First-principles data

Within HSE, SnSr2Se4 in Ama2 is found to have a theoretical least direct gap of 2.90 eV and a theoretical band gap with spin-orbit coupling of 2.77 eV. W2TmRbO8 in P-3m1 was studied in HSE (remark: 4f levels left out), where its theoretical least direct gap equals 6.38 eV and its theoretical band gap with spin-orbit coupling equals 6.17 eV. Within r2SCANh, ZnHfN2 in P3m1 is found to have a theoretical least direct gap of 3.67 eV, a theoretical band gap with spin-orbit coupling of 3.28 eV, a density of 9.39 g/cm³ and an energy above competing phases of -73 meV/atom. Within r2SCANh, MgAg2SiTe4 in I-4 is found to have a theoretical least direct gap of 1.88 eV, a theoretical band gap with spin-orbit coupling of 1.69 eV, a density of 5.18 g/cm³ and an energy above competing phases of 3 meV/atom.